Relaxed structures from a DFT study of interstitial Ni at the C core of the basal 90° Shockley partial in SiC (P63mc)

They can include metastable forms and reference structures, such as a clean host or a free molecule. Learned potentials proposed many of the starting structures, and made any amorphous part.

The defect in the dipole's cell (C448NiSi448), relaxed in r2SCAN:
897
Lattice="19.5304 -20.1947 -1.4829 17.7455 20.1947 1.5496 0 0 12.3107" pbc="T T T"
C 7.004 -2.957 -0.107
Si 5.304 -2.259 -0.088
C 19.09 -17.971 -0.025
Si 20.885 -17.344 -0.02
C 20.975 -15.45 0
C 15.685 -15.426 -0.011
Si 17.458 -14.803 -0.003
Si 22.766 -14.821 0.009
C 17.498 -12.91 0.016
C 22.811 -12.917 0.03
Si 15.735 -12.278 0.015
Si 21.038 -12.285 0.026
C 10.429 -10.415 0.021
C 15.738 -10.4 0.031
C 21.052 -10.39 0.042
Si 13.966 -9.784 0.031
Si 19.273 -9.761 0.041
C 8.651 -7.947 0.004
C 13.948 -7.908 0.047
Si 10.425 -7.356 0.035
C 31.809 -5.319 0.029
Si 6.933 -4.834 -0.041
Si 28.179 -4.577 0.037
C 33.728 -2.814 -0.003
C 28.169 -2.603 0.002
Si 31.961 -2.152 -0.02
Si 26.385 -12.311 0.051
C 26.398 -10.394 0.055
Si 24.618 -9.745 0.052
C 19.254 -7.865 0.057
C 24.617 -7.83 0.065
C 29.972 -7.827 0.053
Si 15.703 -7.265 0.055
Si 21.026 -7.231 0.064
Si 26.4 -7.177 0.067
C 10.425 -5.506 0.057
C 15.659 -5.383 0.078
C 20.975 -5.34 0.084
C 26.385 -5.257 0.08
Si 12.17 -4.847 0.07
Si 17.405 -4.732 0.084
Si 22.744 -4.693 0.093
C 12.156 -2.98 0.107
C 17.3 -2.84 0.106
C 22.63 -2.8 0.122
Si 10.405 -2.457 0.123
Si 15.509 -2.227 0.113
Si 20.805 -2.188 0.114
Si 26.228 -2.076 0.131
C 15.294 -0.34 0.138
C 20.589 -0.304 0.133
Si 18.785 0.321 0.12
Si 13.476 0.268 0.181
Si 24.052 0.37 0.192
C 10.408 -0.604 0.286
C 25.845 -0.22 0.299
C 7.969 -0.515 1.277
C 29.616 -0.196 1.303
Si 7.846 -2.359 1.448
Si 31.404 0.385 1.427
Si 18.234 -17.333 1.516
C 23.642 -15.459 1.55
C 18.322 -15.442 1.534
Si 14.829 -14.778 1.53
Si 20.103 -14.811 1.541
Si 7.769 -7.338 1.534
C 7.779 -5.478 1.516
C 4.419 -2.874 1.465
C 30.995 -2.761 1.532
Si 2.689 -2.217 1.469
Si 34.659 -2.187 1.53
Si 29.206 -2.052 1.501
C 2.848 -0.318 1.453
C 34.864 -0.293 1.495
Si 4.631 0.302 1.452
Si 36.663 0.332 1.511
C 4.894 2.196 1.467
C 31.581 2.274 1.5
Si 6.726 2.832 1.5
Si 33.353 2.881 1.516
Si 28.164 3.021 1.525
C 6.796 4.716 1.521
C 28.177 4.869 1.54
Si 29.946 5.451 1.539
C 12.205 9.774 1.55
Si 10.428 10.436 1.544
C 15.797 12.308 1.532
C 21.099 12.286 1.536
Si 17.582 12.93 1.529
Si 22.872 12.893 1.536
Si 12.24 12.972 1.529
C 17.638 14.823 1.51
C 22.906 14.771 1.514
Si 14.094 15.483 1.506
Si 19.428 15.451 1.506
C 19.541 17.35 1.479
Si 17.796 17.994 1.477
C 14.855 -12.896 1.55
C 20.148 -12.912 1.561
C 25.48 -12.928 1.587
Si 13.09 -12.273 1.55
Si 18.381 -12.283 1.559
Si 23.705 -12.286 1.575
C 13.089 -10.408 1.565
C 18.389 -10.395 1.575
C 23.723 -10.384 1.587
Si 11.314 -9.807 1.563
Si 16.615 -9.768 1.574
Si 21.941 -9.752 1.585
Si 27.291 -9.746 1.597
C 11.307 -7.946 1.573
C 16.594 -7.879 1.592
C 21.93 -7.85 1.601
C 27.296 -7.819 1.602
Si 13.062 -7.306 1.589
Si 18.357 -7.245 1.599
Si 23.709 -7.209 1.607
Si 29.079 -7.172 1.591
C 13.035 -5.437 1.615
C 18.305 -5.358 1.619
C 23.67 -5.31 1.626
C 29.092 -5.237 1.578
Si 9.54 -4.891 1.587
Si 14.767 -4.759 1.62
Si 20.063 -4.715 1.627
Si 30.922 -4.662 1.565
Si 25.449 -4.646 1.63
C 9.548 -3.04 1.632
Si 18.143 -2.204 1.648
C 10.491 2.076 1.639
C 15.946 2.199 1.639
C 21.254 2.23 1.641
C 26.429 2.391 1.637
Si 12.301 2.757 1.634
Si 17.708 2.836 1.632
Si 22.99 2.878 1.642
C 12.233 4.663 1.597
C 17.618 4.725 1.606
C 22.923 4.762 1.608
Si 8.619 5.288 1.563
Si 14.019 5.326 1.597
Si 19.382 5.366 1.604
Si 24.665 5.434 1.594
C 8.633 7.22 1.555
C 13.99 7.235 1.575
C 19.34 7.258 1.581
C 24.644 7.303 1.576
C 29.953 7.32 1.558
Si 12.202 7.86 1.567
Si 17.559 7.879 1.576
Si 22.87 7.897 1.578
Si 28.179 7.923 1.561
C 17.55 9.77 1.557
C 22.857 9.769 1.562
Si 15.775 10.406 1.551
Si 21.089 10.399 1.556
Si 26.398 10.384 1.564
C 14.678 -2.867 1.651
C 19.949 -2.822 1.65
C 25.356 -2.746 1.667
Si 12.898 -2.267 1.665
Si 23.495 -2.157 1.666
C 17.941 -0.318 1.661
C 23.227 -0.279 1.717
Si 16.131 0.305 1.672
Si 21.429 0.339 1.676
C 12.631 -0.382 1.752
Si 10.715 0.185 1.866
Si 26.624 0.546 1.88
Si 7.381 0.241 2.836
Si 28.829 0.549 2.806
C 5.531 -0.349 2.945
Si 6.929 -4.847 3.047
C 6.995 -2.981 3.003
Si 5.313 -2.252 3
C 32.228 -0.264 2.98
Si 2.021 0.324 2.997
Si 34.023 0.348 3.029
C 7.643 2.133 3.003
C 2.214 2.216 3.005
C 29.005 2.395 3.043
Si 4.024 2.84 3.011
Si 30.763 2.943 3.046
C 14.971 14.839 3.048
Si 22.064 15.423 3.048
Si 16.772 15.463 3.045
C 16.884 17.361 3.023
C 19.087 -17.97 3.056
Si 20.882 -17.341 3.063
C 15.684 -15.426 3.066
C 20.973 -15.447 3.08
Si 17.457 -14.802 3.074
Si 22.764 -14.819 3.09
C 17.497 -12.909 3.094
C 22.809 -12.915 3.109
Si 15.735 -12.278 3.093
Si 21.037 -12.283 3.104
Si 26.385 -12.306 3.131
C 10.428 -10.414 3.098
C 15.737 -10.4 3.109
C 21.051 -10.389 3.12
C 26.398 -10.392 3.134
Si 13.965 -9.783 3.108
Si 19.273 -9.76 3.118
Si 24.618 -9.744 3.13
C 8.649 -7.945 3.079
C 13.948 -7.906 3.125
C 19.255 -7.865 3.135
C 24.617 -7.829 3.143
C 29.971 -7.827 3.13
Si 10.421 -7.348 3.106
Si 15.703 -7.263 3.133
Si 21.026 -7.231 3.142
Si 26.4 -7.177 3.145
C 10.412 -5.495 3.123
C 31.809 -5.319 3.107
Si 12.144 -4.819 3.147
Si 28.18 -4.577 3.114
C 33.728 -2.814 3.075
C 28.169 -2.603 3.079
Si 31.961 -2.151 3.058
C 34.196 2.238 3.054
Si 9.526 2.688 3.139
C 9.519 4.624 3.117
C 14.937 4.708 3.142
C 20.279 4.739 3.147
C 25.546 4.834 3.134
C 30.809 4.816 3.073
Si 11.316 5.291 3.128
Si 5.913 5.359 3.056
Si 16.712 5.352 3.139
Si 22.033 5.384 3.143
Si 27.3 5.468 3.09
C 11.308 7.216 3.108
C 16.671 7.251 3.118
C 21.997 7.27 3.12
C 27.295 7.328 3.098
Si 9.528 7.865 3.095
Si 14.884 7.87 3.111
Si 20.221 7.885 3.117
Si 25.52 7.916 3.111
C 9.536 9.788 3.084
C 14.881 9.77 3.092
C 20.207 9.769 3.098
C 25.512 9.777 3.104
Si 13.103 10.413 3.086
Si 18.438 10.403 3.092
Si 23.739 10.391 3.097
C 13.124 12.326 3.071
C 18.455 12.299 3.072
C 23.741 12.266 3.079
Si 14.917 12.942 3.067
Si 20.232 12.919 3.071
C 20.283 14.808 3.05
C 15.657 -5.38 3.155
C 20.976 -5.34 3.162
C 26.385 -5.257 3.158
Si 17.404 -4.73 3.162
Si 22.744 -4.693 3.17
C 12.088 -2.933 3.187
C 17.296 -2.838 3.184
C 22.631 -2.799 3.2
Si 10.318 -2.398 3.211
Si 15.503 -2.222 3.191
Si 20.806 -2.187 3.191
Si 26.229 -2.075 3.209
C 15.285 -0.336 3.219
C 20.591 -0.304 3.21
Si 18.787 0.322 3.197
C 13.25 2.167 3.185
C 18.613 2.215 3.174
C 23.869 2.261 3.187
Si 15.025 2.816 3.172
Si 20.363 2.852 3.174
Si 25.57 2.972 3.173
Si 13.457 0.274 3.26
Si 24.053 0.37 3.27
C 25.846 -0.22 3.377
C 9.89 -0.567 3.495
C 8.298 -0.546 4.187
C 29.615 -0.196 4.381
C 4.421 -2.876 4.545
Si 7.886 -2.383 4.519
Si 2.696 -2.215 4.547
C 2.889 -0.316 4.521
Si 4.705 0.3 4.495
Si 31.403 0.385 4.505
C 4.912 2.194 4.538
Si 6.753 2.792 4.545
C 17.97 19.89 4.541
Si 18.231 -17.331 4.594
C 23.646 -15.463 4.625
C 18.32 -15.44 4.612
Si 14.829 -14.777 4.608
Si 20.101 -14.808 4.619
C 14.855 -12.895 4.628
C 20.147 -12.911 4.639
Si 13.09 -12.273 4.628
Si 18.38 -12.283 4.637
C 13.088 -10.407 4.642
Si 11.313 -9.804 4.638
C 11.304 -7.941 4.645
Si 7.768 -7.346 4.614
C 7.78 -5.492 4.597
Si 30.922 -4.662 4.643
C 30.994 -2.761 4.61
Si 34.658 -2.187 4.61
Si 29.206 -2.052 4.579
C 34.861 -0.293 4.576
Si 36.659 0.333 4.595
C 31.58 2.273 4.578
Si 33.352 2.881 4.594
Si 28.164 3.021 4.603
C 6.805 4.695 4.587
C 28.177 4.869 4.618
Si 8.62 5.29 4.641
Si 29.946 5.451 4.617
C 8.632 7.222 4.633
C 29.953 7.319 4.636
Si 12.203 7.861 4.645
Si 28.179 7.923 4.638
C 12.205 9.775 4.628
C 17.55 9.77 4.634
C 22.857 9.77 4.639
Si 10.429 10.437 4.622
Si 15.775 10.405 4.628
Si 21.089 10.398 4.633
Si 26.398 10.385 4.64
C 15.797 12.307 4.609
C 21.098 12.285 4.613
Si 17.581 12.93 4.607
Si 22.87 12.89 4.614
Si 12.24 12.972 4.607
C 17.638 14.822 4.588
C 22.903 14.765 4.594
Si 19.427 15.45 4.586
Si 14.094 15.483 4.584
C 19.538 17.347 4.563
Si 17.794 17.993 4.56
C 25.483 -12.936 4.662
Si 23.707 -12.289 4.652
C 18.389 -10.395 4.653
C 23.724 -10.385 4.665
Si 16.615 -9.767 4.652
Si 21.942 -9.753 4.663
Si 27.291 -9.745 4.675
C 16.595 -7.879 4.668
C 21.931 -7.85 4.678
C 27.296 -7.818 4.681
Si 13.059 -7.3 4.661
Si 18.358 -7.245 4.676
Si 23.709 -7.209 4.685
Si 29.079 -7.171 4.668
C 13.027 -5.426 4.683
C 18.306 -5.358 4.696
C 23.67 -5.31 4.703
C 29.092 -5.237 4.655
Si 9.543 -4.912 4.668
Si 14.761 -4.756 4.694
Si 20.063 -4.715 4.704
Si 25.449 -4.646 4.708
C 9.559 -3.081 4.725
C 14.665 -2.863 4.722
C 19.949 -2.822 4.726
C 25.357 -2.746 4.744
Si 12.878 -2.264 4.736
Si 18.144 -2.203 4.723
Si 23.496 -2.156 4.743
C 17.943 -0.317 4.736
Si 16.133 0.308 4.743
C 10.507 2.085 4.713
C 15.948 2.201 4.714
C 21.255 2.23 4.718
C 26.429 2.391 4.714
Si 12.306 2.766 4.71
Si 17.709 2.838 4.708
Si 22.991 2.878 4.719
C 12.236 4.669 4.675
C 17.618 4.726 4.683
C 22.923 4.763 4.685
Si 14.021 5.329 4.674
Si 19.382 5.366 4.681
Si 24.665 5.434 4.672
C 13.991 7.237 4.653
C 19.341 7.259 4.659
C 24.644 7.303 4.653
Si 17.559 7.879 4.654
Si 22.87 7.897 4.655
C 12.591 -0.381 4.813
C 23.228 -0.278 4.794
Si 21.431 0.339 4.753
Si 10.71 0.183 4.935
Si 26.624 0.546 4.959
Si 7.484 0.219 5.814
Si 28.829 0.549 5.884
C 5.606 -0.355 5.983
C 19.088 -17.969 6.13
Si 20.883 -17.34 6.134
C 15.684 -15.425 6.144
Si 6.936 -4.847 6.122
C 7.013 -2.973 6.074
Si 5.33 -2.254 6.067
Si 31.96 -2.151 6.136
C 32.225 -0.264 6.058
Si 2.048 0.323 6.064
Si 34.019 0.348 6.107
C 7.674 2.118 6.057
C 2.223 2.216 6.079
C 34.194 2.238 6.132
C 29.005 2.395 6.12
Si 4.037 2.834 6.08
Si 30.763 2.943 6.124
Si 5.92 5.345 6.125
C 13.124 12.326 6.148
C 18.455 12.299 6.15
Si 14.917 12.942 6.145
Si 20.232 12.918 6.149
C 14.97 14.838 6.126
C 20.284 14.807 6.129
Si 22.065 15.422 6.127
Si 16.772 15.463 6.124
C 16.883 17.361 6.102
C 20.973 -15.447 6.155
Si 17.456 -14.801 6.153
Si 22.765 -14.82 6.163
C 17.497 -12.909 6.172
C 22.809 -12.916 6.185
Si 15.734 -12.278 6.17
Si 21.037 -12.284 6.182
Si 26.386 -12.31 6.206
C 10.43 -10.415 6.174
C 15.737 -10.399 6.186
C 21.052 -10.39 6.197
C 26.399 -10.393 6.21
Si 13.965 -9.782 6.183
Si 19.273 -9.761 6.196
Si 24.619 -9.745 6.208
C 8.651 -7.951 6.157
C 13.947 -7.906 6.196
C 19.255 -7.865 6.212
C 24.617 -7.83 6.221
C 29.971 -7.827 6.208
Si 10.423 -7.356 6.185
Si 15.703 -7.263 6.207
Si 21.026 -7.231 6.22
Si 26.4 -7.177 6.223
C 10.417 -5.507 6.204
C 15.657 -5.38 6.227
C 20.976 -5.34 6.239
C 26.385 -5.257 6.236
C 31.809 -5.319 6.185
Si 12.148 -4.824 6.225
Si 17.404 -4.731 6.236
Si 22.744 -4.693 6.248
Si 28.179 -4.576 6.192
C 33.726 -2.814 6.153
C 28.169 -2.603 6.157
Si 9.545 2.692 6.209
Si 15.029 2.817 6.247
C 9.525 4.627 6.194
C 14.939 4.709 6.219
C 20.279 4.739 6.224
C 25.546 4.833 6.212
C 30.809 4.816 6.151
Si 11.32 5.295 6.205
Si 16.713 5.353 6.217
Si 22.033 5.384 6.22
Si 27.3 5.468 6.167
C 11.309 7.219 6.186
C 16.672 7.251 6.195
C 21.997 7.27 6.197
C 27.295 7.328 6.176
Si 9.529 7.866 6.173
Si 14.885 7.871 6.189
Si 20.221 7.885 6.194
Si 25.52 7.915 6.188
C 9.536 9.788 6.162
C 14.881 9.77 6.17
C 20.207 9.768 6.175
C 25.512 9.776 6.18
Si 13.104 10.414 6.164
Si 18.438 10.403 6.17
Si 23.738 10.389 6.175
C 23.74 12.262 6.157
C 12.097 -2.94 6.266
C 17.296 -2.838 6.257
C 22.631 -2.8 6.277
Si 10.332 -2.409 6.289
Si 15.503 -2.222 6.259
Si 20.807 -2.187 6.268
Si 26.229 -2.076 6.286
C 15.284 -0.336 6.283
C 20.593 -0.304 6.286
Si 13.458 0.273 6.316
Si 18.792 0.323 6.271
Si 24.053 0.37 6.348
C 13.255 2.167 6.258
C 18.614 2.215 6.251
C 23.869 2.261 6.265
Si 20.364 2.853 6.251
Si 25.57 2.972 6.251
C 25.845 -0.221 6.455
C 9.919 -0.572 6.566
C 8.333 -0.546 7.201
C 29.614 -0.196 7.459
C 4.43 -2.873 7.616
Si 7.901 -2.377 7.6
Si 2.705 -2.214 7.618
C 2.921 -0.317 7.588
C 34.862 -0.293 7.649
Si 4.756 0.293 7.552
Si 31.402 0.385 7.583
C 4.928 2.188 7.607
Si 6.77 2.779 7.608
C 19.541 17.348 7.639
Si 17.798 17.994 7.636
C 17.985 19.891 7.616
Si 18.233 -17.332 7.67
C 23.647 -15.465 7.697
C 18.321 -15.441 7.689
Si 14.829 -14.778 7.686
Si 20.102 -14.81 7.696
C 14.856 -12.896 7.706
C 20.148 -12.912 7.716
C 25.483 -12.939 7.736
Si 13.091 -12.274 7.705
Si 18.38 -12.283 7.714
Si 23.708 -12.29 7.728
C 13.089 -10.409 7.719
C 18.389 -10.395 7.73
C 23.724 -10.386 7.742
Si 11.315 -9.809 7.716
Si 16.615 -9.768 7.729
Si 21.942 -9.753 7.74
C 11.307 -7.949 7.722
C 16.594 -7.879 7.744
Si 7.77 -7.35 7.69
Si 13.062 -7.307 7.736
Si 29.079 -7.172 7.746
C 7.784 -5.497 7.672
C 29.091 -5.237 7.733
Si 9.548 -4.919 7.746
Si 30.921 -4.662 7.721
C 30.994 -2.761 7.688
Si 34.658 -2.187 7.686
Si 29.205 -2.052 7.657
Si 36.66 0.334 7.665
C 31.579 2.274 7.656
Si 33.352 2.881 7.672
Si 28.164 3.021 7.681
C 6.813 4.685 7.657
C 28.177 4.869 7.696
Si 8.624 5.289 7.716
Si 24.665 5.433 7.749
Si 29.946 5.45 7.695
C 8.633 7.221 7.711
C 13.992 7.238 7.731
C 19.341 7.259 7.736
C 24.644 7.303 7.731
C 29.953 7.319 7.713
Si 12.204 7.863 7.722
Si 17.56 7.88 7.731
Si 22.87 7.896 7.733
Si 28.18 7.922 7.715
C 12.206 9.776 7.706
C 17.55 9.77 7.712
C 22.857 9.768 7.717
Si 10.429 10.437 7.7
Si 15.775 10.406 7.706
Si 21.089 10.398 7.711
Si 26.398 10.382 7.718
C 15.797 12.308 7.687
C 21.099 12.284 7.691
Si 17.582 12.93 7.685
Si 22.872 12.889 7.692
Si 12.24 12.972 7.685
C 17.638 14.823 7.666
C 22.908 14.766 7.671
Si 14.094 15.483 7.662
Si 19.429 15.451 7.663
Si 27.291 -9.746 7.752
C 21.931 -7.851 7.756
C 27.296 -7.819 7.758
Si 18.357 -7.245 7.753
Si 23.709 -7.209 7.762
C 13.035 -5.437 7.755
C 18.306 -5.359 7.771
C 23.67 -5.311 7.781
Si 14.768 -4.76 7.769
Si 20.064 -4.715 7.78
Si 25.449 -4.646 7.786
C 9.571 -3.087 7.804
C 14.681 -2.868 7.795
C 19.95 -2.823 7.802
C 25.356 -2.746 7.822
Si 12.901 -2.274 7.807
Si 18.146 -2.204 7.797
Si 23.495 -2.157 7.821
C 17.949 -0.318 7.807
Si 16.144 0.307 7.809
Si 21.429 0.339 7.831
C 10.523 2.079 7.786
C 15.951 2.201 7.79
C 21.254 2.23 7.796
C 26.429 2.391 7.792
Si 12.315 2.769 7.785
Si 17.711 2.838 7.785
Si 22.99 2.878 7.797
C 12.241 4.672 7.752
C 17.619 4.727 7.761
C 22.923 4.762 7.763
Si 14.024 5.331 7.752
Si 19.383 5.366 7.758
C 12.633 -0.385 7.875
C 23.227 -0.279 7.873
Si 10.777 0.175 7.979
Si 26.624 0.545 8.037
Si 7.509 0.233 8.857
Si 28.828 0.549 8.963
C 6.999 -3.001 9.135
Si 5.335 -2.259 9.143
C 5.63 -0.359 9.074
C 32.226 -0.264 9.136
Si 2.04 0.323 9.12
C 7.681 2.119 9.14
C 2.223 2.216 9.148
Si 4.036 2.834 9.144
C 19.09 -17.971 9.206
Si 20.886 -17.344 9.209
C 15.684 -15.426 9.222
C 20.976 -15.45 9.232
Si 17.457 -14.802 9.23
Si 22.767 -14.823 9.239
C 17.497 -12.909 9.249
Si 15.735 -12.278 9.248
C 8.651 -7.951 9.236
Si 6.931 -4.86 9.195
C 33.727 -2.814 9.23
C 28.169 -2.603 9.235
Si 31.96 -2.151 9.213
Si 34.022 0.348 9.183
C 34.195 2.238 9.209
C 29.005 2.395 9.198
Si 30.763 2.943 9.202
C 30.809 4.816 9.229
Si 5.921 5.342 9.195
Si 27.3 5.468 9.245
C 9.536 9.787 9.24
C 14.881 9.771 9.248
Si 13.104 10.414 9.242
Si 18.438 10.403 9.247
C 13.124 12.326 9.226
C 18.456 12.299 9.227
C 23.74 12.26 9.235
Si 14.917 12.942 9.223
Si 20.233 12.918 9.226
C 14.97 14.838 9.204
C 20.285 14.807 9.205
Si 22.068 15.423 9.202
Si 16.771 15.463 9.2
C 16.882 17.36 9.177
C 22.811 -12.918 9.262
Si 21.038 -12.285 9.259
Si 26.386 -12.312 9.282
C 10.43 -10.416 9.253
C 15.738 -10.4 9.264
C 21.052 -10.39 9.275
C 26.399 -10.395 9.287
Si 13.966 -9.785 9.261
Si 19.273 -9.761 9.273
Si 24.619 -9.746 9.285
C 13.949 -7.909 9.274
C 19.254 -7.865 9.29
C 24.617 -7.83 9.298
C 29.972 -7.827 9.286
Si 10.427 -7.363 9.262
Si 15.704 -7.266 9.285
Si 21.026 -7.231 9.297
Si 26.4 -7.177 9.3
C 10.427 -5.517 9.278
C 15.66 -5.383 9.305
C 20.975 -5.34 9.316
C 26.385 -5.257 9.314
C 31.809 -5.319 9.262
Si 12.164 -4.843 9.301
Si 17.407 -4.733 9.313
Si 22.744 -4.693 9.326
Si 28.179 -4.577 9.27
C 12.141 -2.969 9.337
C 17.304 -2.841 9.334
Si 15.516 -2.227 9.334
Si 20.805 -2.188 9.346
C 13.262 2.167 9.334
C 18.612 2.214 9.33
C 23.869 2.261 9.343
Si 9.555 2.689 9.281
Si 15.034 2.819 9.325
Si 20.363 2.852 9.329
Si 25.57 2.972 9.329
C 9.529 4.624 9.269
C 14.941 4.711 9.297
C 20.279 4.738 9.302
C 25.546 4.833 9.29
Si 11.322 5.296 9.281
Si 16.715 5.354 9.295
Si 22.033 5.383 9.298
C 11.31 7.219 9.263
C 16.673 7.252 9.273
C 21.997 7.269 9.275
C 27.295 7.328 9.253
Si 9.529 7.864 9.25
Si 14.886 7.872 9.267
Si 20.221 7.884 9.272
Si 25.52 7.915 9.266
C 20.207 9.768 9.253
C 25.512 9.775 9.259
Si 23.738 10.388 9.253
C 22.63 -2.8 9.355
Si 10.388 -2.446 9.353
Si 26.228 -2.076 9.364
C 15.316 -0.34 9.35
C 20.59 -0.304 9.365
Si 13.514 0.273 9.369
Si 18.787 0.321 9.35
Si 24.052 0.37 9.426
C 25.844 -0.22 9.533
C 10.046 -0.612 9.572
C 8.52 -0.704 9.963
C 29.615 -0.196 10.537
Si 7.929 -2.4 10.627
C 2.881 -0.316 10.646
Si 4.691 0.302 10.601
Si 18.234 -17.334 10.747
C 4.421 -2.871 10.688
Si 2.694 -2.214 10.689
Si 29.206 -2.052 10.734
C 34.864 -0.293 10.726
Si 36.664 0.332 10.74
Si 31.403 0.385 10.66
C 4.911 2.19 10.677
C 31.58 2.274 10.734
Si 6.747 2.785 10.678
Si 33.353 2.881 10.749
C 6.808 4.688 10.731
C 17.638 14.823 10.742
C 22.903 14.759 10.748
Si 14.094 15.483 10.739
Si 19.428 15.451 10.738
C 19.54 17.347 10.709
Si 17.797 17.994 10.709
C 17.981 19.891 10.681
C 23.646 -15.466 10.777
C 18.322 -15.442 10.766
Si 14.83 -14.778 10.764
Si 20.103 -14.811 10.773
C 14.856 -12.896 10.783
C 20.148 -12.913 10.794
C 25.483 -12.938 10.814
Si 13.091 -12.273 10.783
Si 18.381 -12.284 10.792
Si 23.707 -12.29 10.806
C 13.089 -10.408 10.798
C 18.389 -10.396 10.808
C 23.724 -10.386 10.82
Si 11.314 -9.808 10.796
Si 16.615 -9.768 10.807
Si 21.942 -9.753 10.818
Si 27.291 -9.747 10.829
C 11.307 -7.947 10.805
C 16.594 -7.879 10.824
C 21.93 -7.85 10.834
C 27.296 -7.819 10.836
Si 7.769 -7.347 10.769
Si 13.064 -7.312 10.817
Si 18.357 -7.246 10.831
Si 23.709 -7.209 10.84
Si 29.079 -7.172 10.824
C 7.786 -5.491 10.751
C 13.042 -5.446 10.837
C 29.092 -5.237 10.811
Si 9.559 -4.932 10.821
Si 14.775 -4.766 10.849
Si 30.922 -4.662 10.798
C 30.994 -2.761 10.765
Si 34.659 -2.187 10.763
Si 28.164 3.021 10.758
C 12.243 4.678 10.83
C 17.618 4.725 10.839
C 22.923 4.762 10.841
C 28.177 4.869 10.773
Si 8.621 5.283 10.791
Si 14.027 5.334 10.83
Si 19.382 5.366 10.837
Si 24.665 5.433 10.827
Si 29.946 5.45 10.772
C 8.633 7.217 10.788
C 13.993 7.239 10.809
C 19.341 7.258 10.814
C 24.644 7.303 10.809
C 29.953 7.319 10.791
Si 12.203 7.861 10.801
Si 17.56 7.879 10.81
Si 22.87 7.896 10.811
Si 28.18 7.922 10.794
C 12.205 9.775 10.784
C 17.55 9.77 10.79
C 22.857 9.768 10.795
Si 10.429 10.437 10.778
Si 15.775 10.406 10.784
Si 21.088 10.397 10.789
Si 26.398 10.381 10.796
C 15.797 12.308 10.765
C 21.097 12.282 10.769
Si 17.582 12.93 10.762
Si 22.869 12.886 10.769
Si 12.24 12.972 10.763
C 18.305 -5.359 10.851
C 23.669 -5.311 10.859
Si 20.063 -4.715 10.859
Si 25.448 -4.646 10.863
C 9.605 -3.11 10.867
C 14.699 -2.875 10.874
C 19.949 -2.823 10.882
C 25.356 -2.746 10.9
Si 12.927 -2.292 10.881
Si 18.145 -2.205 10.878
Si 23.494 -2.157 10.899
C 12.733 -0.398 10.92
C 17.943 -0.319 10.891
Si 16.135 0.304 10.897
Si 21.428 0.338 10.909
C 10.531 2.086 10.857
C 15.947 2.198 10.871
C 21.253 2.23 10.874
C 26.429 2.391 10.87
Si 12.324 2.784 10.863
Si 17.709 2.836 10.865
Si 22.99 2.878 10.875
C 23.226 -0.279 10.95
Si 10.952 0.213 10.983
Si 26.624 0.545 11.114
Ni 8.835 -0.518 11.772
Si 28.829 0.548 12.04
C 5.391 -0.346 12.173
C 32.228 -0.264 12.213
Si 2.037 0.321 12.206
C 2.221 2.212 12.229
Si 4.031 2.832 12.23
Si 34.024 0.348 12.26
Si 7.062 0.385 12.313
C 7.589 2.191 12.262
C 34.197 2.238 12.286
C 29.005 2.395 12.276
Si 30.763 2.943 12.28
C 9.516 4.61 12.347
C 30.809 4.816 12.306
Si 5.918 5.344 12.276
Si 27.3 5.468 12.323
C 11.307 7.214 12.341
C 27.295 7.328 12.331
Si 9.528 7.864 12.327
Si 14.885 7.871 12.346
Si 25.52 7.915 12.344
C 9.536 9.787 12.317
C 14.881 9.77 12.326
C 20.207 9.768 12.331
C 25.512 9.776 12.337
Si 13.104 10.414 12.32
Si 18.438 10.403 12.325
Si 23.739 10.389 12.331
C 13.124 12.326 12.304
C 18.455 12.299 12.305
C 23.74 12.262 12.313
Si 14.917 12.942 12.3
Si 20.232 12.919 12.303
C 14.971 14.839 12.281
C 20.283 14.808 12.282
Si 22.065 15.423 12.277
Si 16.772 15.463 12.278
C 16.884 17.361 12.254
C 13.25 2.162 12.416
C 18.612 2.214 12.408
C 23.869 2.261 12.42
Si 9.529 2.663 12.369
Si 15.027 2.814 12.406
Si 20.362 2.852 12.407
Si 25.57 2.972 12.406
C 14.938 4.706 12.375
C 20.279 4.738 12.38
C 25.546 4.834 12.367
Si 11.314 5.288 12.361
Si 16.712 5.352 12.373
Si 22.033 5.383 12.376
C 16.672 7.25 12.351
C 21.997 7.269 12.353
Si 20.221 7.884 12.35
C 17.98 19.89 13.763
